With r²SCAN, we obtain for MgHfCu2 in P4/mmm, No. 123 an average net Bader charge per Mg atom of 1.54 e, an average net Bader charge per Hf atom of 1.34 e and an average net Bader charge per Cu atom of -1.44 e.
With r²SCAN, we obtain for MnPd3Cu3 in P63/m, No. 176 an average net Bader charge per Mn atom of 0.84 e, an average net Bader charge per Pd atom of -0.31 e and an average net Bader charge per Cu atom of 0.03 e.
With r²SCAN, we obtain for Mg7Cu in P-6m2 an average net Bader charge per Cu atom of -2.87 e.
With r²SCAN, we obtain for BaPt2Si4 in I4/mmm, No. 139 an average net Bader charge per Ba atom of 1.39 e, an average net Bader charge per Pt atom of -1.80 e and an average net Bader charge per Si atom of 0.55 e.
With r²SCAN, we obtain for La2Pt6P3 in I41/amd an average net Bader charge per La atom of 1.71 e, an average net Bader charge per Pt atom of -0.50 e and an average net Bader charge per P atom of -0.13 e.
With r²SCAN, we obtain for CaNi2GeP in I4mm, No. 107 an average net Bader charge per Ca atom of 1.39 e, an average net Bader charge per Ni atom of -0.13 e, an average net Bader charge per Ge atom of -0.29 e and an average net Bader charge per P atom of -0.84 e.
Calculations on Na2Hf(OH)6 in R-3, No. 148 with r2SCAN+rVV10 yield an average net Bader charge per Na atom of 0.88 e, an average net Bader charge per Hf atom of 2.77 e, an average net Bader charge per O atom of -1.34 e and an average net Bader charge per H atom of 0.58 e.
Calculations on La5Sc3 in Cmmm with r²SCAN yield an average net Bader charge per La atom of 0.00 e and an average net Bader charge per Sc atom of 0.00 e.
Calculations on Sc2HfCo in Cmcm, No. 63 with r²SCAN yield an average net Bader charge per Sc atom of 1.30 e, an average net Bader charge per Hf atom of -0.21 e and an average net Bader charge per Co atom of -2.39 e.
Calculations on VMoP2 in P-3m1, No. 164 with r²SCAN yield an average net Bader charge per V atom of 1.17 e, an average net Bader charge per Mo atom of 0.86 e and an average net Bader charge per P atom of -1.02 e.
With r²SCAN, we obtain for Li2BaV2O7 in R32 an average net Bader charge per Li atom of 0.90 e, an average net Bader charge per Ba atom of 1.69 e, an average net Bader charge per V atom of 2.27 e and an average net Bader charge per O atom of -1.15 e.
Calculations on K3UV2Se6 in C2/m, No. 12 with r2SCAN+rVV10 yield an average net Bader charge per K atom of 0.78 e, an average net Bader charge per U atom of 1.97 e, an average net Bader charge per V atom of 1.30 e and an average net Bader charge per Se atom of -1.15 e.
With r2SCAN+rVV10, we obtain for CsGeI2Br in Cm, No. 8 an average net Bader charge per Cs atom of 0.86 e, an average net Bader charge per Ge atom of 0.80 e, an average net Bader charge per I atom of -0.53 e and an average net Bader charge per Br atom of -0.60 e.
Calculations on Sc4ZrAu5 in Pmmm, No. 47 with r²SCAN yield an average net Bader charge per Sc atom of 1.66 e, an average net Bader charge per Zr atom of 1.51 e and an average net Bader charge per Au atom of -1.63 e.
Calculations on La6InGa2 in Immm, No. 71 with r²SCAN yield an average net Bader charge per La atom of 0.85 e, an average net Bader charge per In atom of -1.94 e and an average net Bader charge per Ga atom of -1.58 e.
Calculations on LiCu2P2 in I4/mmm with r²SCAN yield an average net Bader charge per Li atom of 0.91 e, an average net Bader charge per Cu atom of 0.23 e and an average net Bader charge per P atom of -0.68 e.
With r²SCAN, we obtain for La3Mg3IrPd2 in P-62m, No. 189 an average net Bader charge per La atom of 1.30 e, an average net Bader charge per Mg atom of 1.32 e, an average net Bader charge per Ir atom of -3.60 e and an average net Bader charge per Pd atom of -2.13 e.
With r2SCAN+U+rVV10, we obtain for KCrBrCl2 in P4/mmm, No. 123 an average net Bader charge per K atom of 0.88 e, an average net Bader charge per Cr atom of 1.35 e, an average net Bader charge per Br atom of -0.72 e and an average net Bader charge per Cl atom of -0.76 e.
With r²SCAN, we obtain for TaVSi4 in P2 an average net Bader charge per Ta atom of 0.90 e, an average net Bader charge per V atom of 0.93 e and an average net Bader charge per Si atom of -0.46 e.
With r2SCAN+rVV10, we obtain for NaAg2GeF8 in P2/m an average net Bader charge per Na atom of 0.91 e, an average net Bader charge per Ag atom of 1.06 e, an average net Bader charge per Ge atom of 2.79 e and an average net Bader charge per F atom of -0.73 e.
With r²SCAN, we obtain for LaPd3Al2 in P6/mmm, No. 191 an average net Bader charge per La atom of 1.56 e, an average net Bader charge per Pd atom of -1.55 e and an average net Bader charge per Al atom of 1.55 e.
With r2SCAN+U, we obtain for RbNa2Mn3(P2O7)2Cl in C2/c, No. 15 an average net Bader charge per Rb atom of 0.90 e, an average net Bader charge per Na atom of 0.90 e, an average net Bader charge per Mn atom of 1.59 e, an average net Bader charge per P atom of 3.87 e, an average net Bader charge per O atom of -1.58 e and an average net Bader charge per Cl atom of -0.79 e.
With r²SCAN, we obtain for Sr2Zn3In4Sn in P-4m2, No. 115 an average net Bader charge per Sr atom of 1.39 e, an average net Bader charge per Zn atom of -0.35 e, an average net Bader charge per In atom of -0.34 e and an average net Bader charge per Sn atom of -0.38 e.
Calculations on LaCo2GaC in Cmcm, No. 63 with r²SCAN yield an average net Bader charge per La atom of 1.62 e, an average net Bader charge per Co atom of -0.11 e, an average net Bader charge per Ga atom of -0.22 e and an average net Bader charge per C atom of -1.18 e.